Calculated properties

r²SCAN predicts that bulk SnO2 (P42/mnm) in which Mo substitutes for 6.25 mol% of the Sn (dopant density 1.7×10²¹ cm⁻³) (periodic array of neutral dopants, at the undoped r2SCAN lattice, site symmetry mmm) (remark: not checked against measurements) has an interatomic distance from Mo averaged over its first nearest neighbors (1NN) of 2.035 Å, a shortest Mo nearest-neighbor distance of 2.008 Å, a max. Mo NN distance of 2.048 Å, a Mo displacement from the substitutional site of 0.00 Å, a magnetic moment per dopant atom of 1.98 μB and a mean undoped-host bond length at the substitution site of 2.064 Å. r²SCAN predicts that heavily molybdenum-doped In2O3 (Ia-3) with 6.25% indium-site substitution (1.9×10²¹ cm⁻³) (periodic array of neutral dopants, site beside 6 O, at the undoped r2SCAN lattice, site symmetry -3) (remark: not checked against measurements; another form is close in energy, and other methods may prefer it) has an interatomic distance from Mo averaged over its first nearest neighbors (1NN) of 2.123 Å, a Mo displacement from the substitutional site of 0.00 Å, a magnetic moment per dopant atom of 2.81 μB, a mean undoped-host bond length at the substitution site of 2.183 Å, an average relative lattice constant change expected on relaxing the supercell of -0.094 % and a linear lattice strain per unit dopant concentration of -0.49 Å^3.